Calculated properties

We ran DFT-r2SCAN on BaRuI6 (space group P-1) (remark: the magnetic order is undecided) and found that its largest atomic magnetic moment is 0.89 Bohr magnetons, its spontaneous magnetization is 0.00 T and its absolute spin polarisation at the Fermi level is 0.00 %.

When ScIrSi (space group Pnma) is calculated with DFT-r2SCAN, the V/N is 15.9 Å³/atom.

We ran r2SCAN+rVV10 on Mg2Sc2Te5 (space group Cm) and found that its theoretical energy band gap is 0.67 eV.

We ran DFT-r2SCAN on Nb2Cu2B (space group Pm) and found that its ρ is 8.34 g/cc, its ΔE vs. competing phases is 71 meV/atom, its cohesive energy (E_coh) is 5.66 eV per atom and its density of states at the Fermi level is 0.37 per eV per atom.

When Zn3GeO5 (space group P21) is calculated with DFT-r2SCAN, the V/N is 12.7 Å³/atom.

When the (0001) surface of TiGeSb2S6 (space group P6322) is calculated with r2SCAN+rVV10, the valence band maximum below the vacuum level is 4.67 eV.

We ran DFT-r2SCAN on Ag2InGe (space group Pmma) and found that its V/N is 20.0 Å³/atom.

We ran DFT-r2SCAN on BeC2 (beryllium dicarbide) (space group P6/mmm) and found that its ρ is 1.45 g/cc, its ΔE vs. competing phases is 525 meV/atom, its cohesive energy (E_coh) is 5.96 eV per atom and its density of states at the Fermi level is 0.13 per eV per atom.

We ran DFT-r2SCAN on ReMnGe2 (space group Pmc21) and found that its V/N is 15.3 Å³/atom.

When SrLa2MnO6 (space group P21/c) is calculated with r2SCAN+U, the theoretical energy band gap is 2.75 eV.

We ran DFT-HSE06 on Zn3InAsTe3 (space group Pmm2) and found that its theoretical direct band gap is 1.68 eV.

We ran r2SCAN+rVV10 on Ca2SnS4 (space group P2/m) and found that its shear modulus of elasticity is 32 GPa and its elastic modulus is 82 GPa.

When Cu4VSe4(100) (space group P-43m) is calculated with DFT-r2SCAN, the surface formation energy is 0.38 J/m2.

We ran r2SCAN+U on Eu2MoO4 (space group Pbca) and found that its ρ is 7.65 g/cc, its ΔE vs. competing phases is -4 meV/atom and its density of states at the Fermi level is 1.13 per eV per atom.

We ran r2SCAN+U+rVV10 on Ta2MoO7 (space group C2/c) and found that its ρ is 8.06 g/cc and its ΔE vs. competing phases is 14 meV/atom.

When PtOF2 (space group Cc) is calculated with r2SCAN+rVV10, the formation enthalpy is -1.06 eV per atom.

When NiIrO3 (space group P-1) is calculated with r2SCAN+U, the V/N is 10.4 Å³/atom.

We ran DFT-r2SCAN on ordered PrMn2Ge0.25Si0.75C(211) (space group Pmm2) and found that its surface formation energy is 1.34 J/m2.

When Sr3Tc4O12 (space group Im-3m) is calculated with DFT-r2SCAN, the net magnetization is 0.00 μB/atom.

We ran DFT-r2SCAN on KCaAl2F9 (space group C2221) and found that its shear modulus of elasticity is 34 GPa and its elastic modulus is 84 GPa.

We ran diffusion Monte Carlo on cohesion (with LDA's fixed nodes, against r2SCAN) on SrMg(CO3)2 (space group R-3) and found that its diffusion Monte Carlo correction to the cohesive energy is -0.07 eV per atom.

When Ba5AuSb3 (space group P63/mcm) is calculated with DFT-r2SCAN, the V/N is 39.5 Å³/atom.

We ran r2SCAN+rVV10 on AlP (aluminium phosphide) (space group P42/mnm) and found that its ρ is 2.25 g/cc and its cohesive energy (E_coh) is 4.30 eV per atom. Measurements on AlP (F-43m) find a cohesive energy of 4.26 eV per atom (bulk 3D crystal). Measurements on AlP (cubic, F-43m) find a density of 2.4 g/cm³ (300 K).

We ran DFT-r2SCAN on ScZr4Ti3Fe16 (space group P-43m) and found that its bulk modulus B0 is 138 GPa.